Y<sub>4</sub>Zn<sub>3</sub>In [R-3m], neutral He in an interstitial position (He<sub>i</sub>), 32-atom cell, chemical potentials of the pure elements by DFT-PBEsol -> E<sub>form</sub> 1.9 eV